Computed values

Nb3W (space group Pmmm), Re substitutional on Nb (site 2 of 3), under -0.8% of biaxial strain in the (100) plane ({110} on the underlying cubic axes), 1 in 24 / DFT-PBEsol / density of states within about 0.4 eV of the Fermi energy: 0.892 states/eV per atom
GaInNAs (space group R3m), neutral antisite As on the Ga sublattice, 28-atom cell / DFT-r2SCAN / density of states within about 0.4 eV of the Fermi energy: 0.144 states/eV per atom
Fe4NaSb12 (space group Im-3), Ni substitutional on Fe, 12.5% Ni / optB86b-vdW / density of states within about 0.4 eV of the Fermi energy: 0.659 states/eV per atom / near-EF spin polarization: -44.59 % / total magnetic moment per cell: 4.077 μ_B / maximum atom-resolved spin moment: 0.759 μ_B
AlCd2AgTe4 (space group Pmm2), Br substitutional on Te (next to 1 Ag, 1 Al and 2 Cd), 1 in 16 / PBE+D4 / density of states within about 0.4 eV of the Fermi energy: 0.087 states/eV per atom
TaMoS2Se2 (space group P3m1), Te substituting for Se (next to 3 Mo), 1 in 8 / SCAN (remark: doubtful) / density of states within about 0.4 eV of the Fermi energy: 0.349 states/eV per atom
ordered Sn0.25Ge0.75 (space group P3m1), Ga substitutional on Ge (next to 4 Ge), 1 in 27 / DFT-r2SCAN / density of states within about 0.4 eV of the Fermi energy: 0.099 states/eV per atom
Nb4CP3 (space group P3m1), neutral vacancy on the Nb sublattice (site 6 of 8), 48-atom cell / DFT-r2SCAN / density of states within about 0.4 eV of the Fermi energy: 0.444 states/eV per atom
C15 Fe2Hf / DFT-PBE / density of states within about 0.4 eV of the Fermi energy: 0.748 states/eV per atom / near-EF spin polarization: -7.44 % / maximum atom-resolved spin moment: 1.978 μ_B